Simulation summary

Within DFT (PBE), InN3ScY (Cmmm) (remark: doubtful: it includes the strain energy of another functional's geometry) is found to have an E_f of -1.0 eV per atom.